DFT results

1. CrCl2·2H2O (C2/m): r²SCAN+rVV10 cell volume per atom 12.4 Å³ per atom
2. Cd4MgSe4Te (I-4): DFT-r2SCAN ΔE_f -0.86 eV atom⁻¹
3. Y2U2S3 (R-3m): DFT-r2SCAN net magnetic moment μ 0.00 μ_B/atom
4. LiOsSnTa (F-43m): DFT-r2SCAN ρ 13.07 g/cm3, cohesive energy of the solid 5.57 eV atom⁻¹
5. orthorhombic potassium thiocyanate: r²SCAN+rVV10 computed minimum vertical gap between the valence and conduction bands 4.46 eV
6. N3TaZr (R3c): DFT-r2SCAN cell volume per atom 12.1 Å³ per atom
7. Tl3BiBr6 (P21/c): DFT-PBE net magnetic moment μ 0.00 μ_B/atom
8. SrLa2O4 (I-42d): DFT-r2SCAN ρ 6.64 g/cm3, decomposition energy ΔE_d (compound minus competing phases) 66 meV atom⁻¹, cohesive energy of the solid 6.42 eV atom⁻¹
9. BaLi2S2 (P-3m1): r²SCAN+rVV10 ρ 3.18 g/cm3, decomposition energy ΔE_d (compound minus competing phases) 52 meV atom⁻¹, cohesive energy of the solid 4.15 eV atom⁻¹
10. BaSrHg2O4 (R-3m): DFT-HSE06 cell volume per atom 22.1 Å³ per atom
11. Ni2Pt3Th (Imm2): DFT-r2SCAN highest magnetic moment on any atom 0.61 μ_B, saturation magnetization 0.00 T, magnitude of the spin polarization at the Fermi level 0.0 %, lowest energy among non-FM spin configurations, referenced to FM -7 meV per magnetic atom
12. BaInNi5P2 (P4/mmm): DFT-r2SCAN ΔE_f -0.59 eV atom⁻¹